First-principles data

We ran DD-r²SCAN on V_{Hf} in m-hafnium oxide (total spin moment of 1 μB in the +1 charge state and 0 μB in the 0 charge state) (remark: the same atoms are lower as another defect; such values missed their lab check) and found that its vertical transition energy for radiative electron capture, initial charge state +1 is 3.82 eV and its vertical excitation energy from the defect level to the CBM, initial charge state 0 is 6.52 eV.